Simulation summary

DFT-PBEsol gives N at the O position (site 3 of 4) in Li₂CrO₄ (space group R3̄) (1 in every 24 substituted) a computed HOMO-LUMO gap of 0.515 eV.

N12-SX predicts that the (001) surface plane of YAgSSe (space group P2₁) (13.0 Å thick film) has an IP of 6.39 eV.

r²SCAN+D3(BJ)-ATM predicts that the (110) surface plane of Sc₄ZrZn (space group P4/mmm) (9.1 Å thick film) has an E_surf of 1.43 J/m².

MVS predicts that a neutral Cr self-interstitial in CrCdO₆I (space group P312) (supercell of 27 atoms) (remark: not the ground state) has a total spin magnetic moment of the cell of 8.996 Bohr magnetons and a maximum spin magnetic moment on a single atom of 2.793 Bohr magnetons.

HSE12s gives the (100) surface of MnPt7Si2 (space group I4/mmm) (3.9 Å film) (remark: not the ground state) a net magnetic moment μ of 0.51 μB/atom.

r²SCAN+D3(BJ)-ATM+SOC predicts that a neutral Ta vacancy in TaSn2S4Se2 (space group P-3m1) (36-atom cell) has a DOS within ~0.4 eV of EF of 0.268 states/eV per atom.

DFT-PBEsol predicts that Hf2Zr2N3 (space group C2/m) has a ΔEf of -1.69 eV atom⁻¹.

DFT-r2SCAN predicts that the (110) surface of Hf2CN (space group P4/nmm) (11.4 Å film) has a nearest-neighbor distance averaged over all atoms of 2.213 Å, a distance between the top and bottom atomic planes of the slab of 9.309 Å and a minimum nearest-neighbour distance of 2.141 Å.

rev-vdW-DF2 predicts that CaCuO₂ (space group P4/mmm) has a DOS within ~0.4 eV of EF of 0.173 states/eV per atom.

PBEsol+SOC gives CuZnBi (space group F4̄3m) a DOS within ~0.4 eV of EF of 0.317 states/eV per atom.

HSE12s gives the (100) surface plane of Sc₅SiTe₄ (space group I4/m) (4.5 Å thick film) (remark: doubtful: it includes the strain energy of another functional's geometry) an E_surf of 0.80 J/m².

PET-OMat-S (machine-learned potential) predicts that Ta₈Nb₂C₇S (space group Cm) (dopants close together) has a pair interaction energy (negative = attractive) of -0.394 eV.